Calculated properties

tetradymite-type Sb2SeTe2 (R-3m), sheet, 2 layers / PBE+D3(BJ) / cleavage energy Ecl 0.5 J m⁻²
hafnium telluride (HfTe₂) (P3̄m1), 2D slab, 5 layers / PBE+D3(BJ) / cleavage energy Ecl 0.6 J m⁻²
SnGeSeTe (Pm), sheet, 2 layers / LDA (remark: doubtful) / cleavage energy Ecl 0.5 J m⁻²
Bi₂Sb₄Se₂Te₇ (Cm), 2D slab, 1 layer / PBE+D3(BJ) / cleavage energy Ecl 0.4 J m⁻²